TiTa<sub>3</sub> (P4/nmm, no. 129), using the TiV<sub>3</sub> cell parameters
functional: DFT-HSE06
theoretical VBM–CBM gap: 0.00 eV

Mg2TeS (Cm)
functional: RS-DDH
theoretical VBM–CBM gap: 3.31 eV

Ge<sub>2</sub>MgSe<sub>2</sub>Te (Immm, no. 71)
functional: DFT-HSE06
theoretical VBM–CBM gap: 0.46 eV

Ca<sub>2</sub>CdZnSe<sub>4</sub> (Amm2, no. 38)
functional: RS-DDH
theoretical VBM–CBM gap: 2.89 eV